DFT results

compound  space group  method  harmonic average of the effective mass of holes over crystal directions [m₀]
SiBr4  P21/c  LDA  2.410
AuCuHgI₄  P222  optB88-vdW+U  0.360